Simulation summary

* nickel monoaluminide (Pm-3m), randomly distributed substitutional Ag on Al sites, 12% of Al sites, equivalent to 6.1 per 100 total lattice sites: PBEsol rms displacement u$_{rms}$ of atoms from their lattice sites 0.09 angstrom, maximum principal strain across cells, referenced to the volume-matched perfect crystal, with an uncertainty of up to 2 percentage points 0.8 %